{"compound": "monoclinic Sn2PbSiO8", "space_group": "C2", "method": "DFT (PBE)", "formation energy from the elements [eV/atom]": -1.56}
{"compound": "Fe3Si", "space_group": "Fm-3m", "method": "r2SCAN meta-GGA", "remark": "doubtful: it includes the strain energy of another functional's geometry", "formation energy from the elements [eV/atom]": -0.16, "measured": "formation enthalpy -93.8 kJ/mol (298 K)"}
{"compound": "LiNbO3-type InFeO3", "space_group": "R3c", "method": "DFT-LDA", "remark": "not the ground state; doubtful: it includes the strain energy of another functional's geometry", "formation energy from the elements [eV/atom]": -1.56}
{"compound": "Ge3Bi2Se3Te3", "space_group": "C2/m", "method": "DFT (PBEsol)", "formation energy from the elements [eV/atom]": -0.16}
{"compound": "NiPdSi2", "space_group": "P21", "method": "optB86b-vdW", "remark": "doubtful: it includes the strain energy of another functional's geometry", "formation energy from the elements [eV/atom]": -0.32}
{"compound": "hexagonal HgBeS2", "space_group": "P6_3mc", "method": "PET-OMAD-S (machine-learned potential)", "formation energy from the elements [eV/atom]": -0.52}
{"compound": "monoclinic ordered MgS0.5Se0.5", "space_group": "Cm", "method": "DFT (PBEsol)", "formation energy from the elements [eV/atom]": -1.31}
{"compound": "CaZn2Ge2", "space_group": "P4/nmm", "method": "AM05", "formation energy from the elements [eV/atom]": -0.35}
{"compound": "trigonal ordered Ta0.5Nb0.5N", "space_group": "P-3m1", "method": "PW91", "remark": "doubtful: it includes the strain energy of another functional's geometry", "formation energy from the elements [eV/atom]": -1.18}
{"compound": "L12 TiPt3", "method": "DFT (PBEsol)", "formation energy from the elements [eV/atom]": -0.88}
{"compound": "tetragonal Ba2ZrPbO6", "space_group": "P4/mmm", "method": "vdW-DF-cx", "formation energy from the elements [eV/atom]": -2.76}
{"compound": "ZnSiN2", "space_group": "P-6m2", "method": "PET-OMAD-S (machine-learned potential)", "remark": "doubtful: it includes the strain energy of another functional's geometry", "formation energy from the elements [eV/atom]": 0.30}
{"compound": "rhombohedral KBiO2", "space_group": "R-3m", "method": "PBE+D3(BJ)", "formation energy from the elements [eV/atom]": -1.37}
{"compound": "orthorhombic CsSrBr3 (cesium strontium bromide)", "space_group": "Pnma", "method": "DFT-LDA", "remark": "doubtful: it includes the strain energy of another functional's geometry", "formation energy from the elements [eV/atom]": -2.27}
{"compound": "rhombohedral Co3Cu3Al2", "space_group": "R-3m", "method": "r2SCAN meta-GGA", "remark": "doubtful", "formation energy from the elements [eV/atom]": -0.11}
{"compound": "orthorhombic Pb2SbNbO6", "space_group": "Amm2", "method": "r2SCAN meta-GGA", "remark": "doubtful: it includes the strain energy of another functional's geometry", "formation energy from the elements [eV/atom]": -1.81}
{"compound": "orthorhombic AsNbO4", "space_group": "Pnna", "method": "MACE-MPA-0+D3(BJ) (machine-learned potential)", "formation energy from the elements [eV/atom]": -2.12}
{"compound": "hexagonal BNbC2", "space_group": "P6_3mc", "method": "PET-OMat-S (machine-learned potential)", "formation energy from the elements [eV/atom]": 0.61}
{"compound": "trigonal NbMoCN", "space_group": "P3m1", "method": "LAK", "remark": "doubtful: it includes the strain energy of another functional's geometry", "formation energy from the elements [eV/atom]": -0.55}
{"compound": "trigonal Ge3SSe5", "space_group": "P3m1", "method": "rev-vdW-DF2", "formation energy from the elements [eV/atom]": -0.15}
{"compound": "monoclinic HfPtSe4", "space_group": "C2/m", "method": "rev-vdW-DF2", "formation energy from the elements [eV/atom]": -0.77}
{"compound": "orthorhombic K2AgVTe4", "space_group": "Fddd", "method": "PET-OMat-S+D3(BJ) (machine-learned potential)", "formation energy from the elements [eV/atom]": -0.52}
{"compound": "orthorhombic ordered PbHf0.5Ti0.5O3", "space_group": "Pmm2", "method": "DFT (PBE)", "formation energy from the elements [eV/atom]": -2.45}
{"compound": "monoclinic Hf2TaNi2Si3", "space_group": "Cm", "method": "DFT (PBE)", "remark": "doubtful: it includes the strain energy of another functional's geometry", "formation energy from the elements [eV/atom]": -0.79}
{"compound": "monoclinic In2GeSnO7", "space_group": "Cm", "method": "DFT (PBE)", "formation energy from the elements [eV/atom]": -1.55}
{"compound": "rhombohedral Mo6TlTe8", "space_group": "R-3", "method": "vdW-DF-cx", "formation energy from the elements [eV/atom]": -0.17}
{"compound": "trigonal PdZr3Ni2Si3", "space_group": "P3m1", "method": "DFT (PBE)", "formation energy from the elements [eV/atom]": -0.46}
{"compound": "cubic Ba3WO6 (tribarium tungstate)", "space_group": "Fm-3m", "method": "DFT (PBEsol)", "formation energy from the elements [eV/atom]": -2.69}
{"compound": "monoclinic VTaC2", "space_group": "P2/m", "method": "MACE-MPA-0 (machine-learned potential)", "formation energy from the elements [eV/atom]": -0.54}
{"compound": "monoclinic ordered PbS0.5Se0.25Te0.25", "space_group": "Pm", "method": "rev-vdW-DF2", "formation energy from the elements [eV/atom]": -0.52}
{"compound": "trigonal LuScO3 (lutetium scandate)", "space_group": "P3m1", "method": "DFT (PBEsol)", "formation energy from the elements [eV/atom]": -3.54}
{"compound": "monoclinic ordered ZnSe0.75Te0.25", "space_group": "Cm", "method": "PET-OMAD-S (machine-learned potential)", "formation energy from the elements [eV/atom]": -0.59}